Computed values

B3 BeTe by HSE06 => calculated largest gap near EF 2.656 eV, calculated energy separation between the highest filled and lowest empty states 2.656 eV [lab value: band gap = 2.8 eV]
Au2GeBi2 [P-1], (010) surface, 18.0 Å film by r2SCAN => DOS within ~0.2 eV of EF 0.353 states/eV per atom
Sc2CrIr5B2 [P4/mbm, #127], vanadium dopant on a Cr site, 1 in 4 by PBEsol => DOS within ~0.4 eV of EF 0.489 states/eV per atom, spin polarisation in the vicinity of the Fermi level 46.79 %, maximum site-projected spin moment 2.539 μB
Hf2PtS3Se3 [Cm, #8] by MS1 (remark: doubtful: it includes the strain energy of another functional's geometry) => formation enthalpy -1.1 eV atom⁻¹
RhPt(10-11) surface [R-3m, #166], 4.7 Å film by r2SCAN => workfunction 5.4 eV
ScTi2N2(010) surface [Immm, #71], 4.1 Å film by MS1 => DOS within ~0.2 eV of EF 0.707 states/eV per atom
Ba2TbNbO6 [I4/m], (100) surface, 5.9 Å film by PBEsol => magnetic moment 0.6 Bohr magnetons per atom
SrGeN2 [I-42d, #122] by PBEsol (remark: without LO-TO splitting) => highest Γ-point phonon frequency 773 1/cm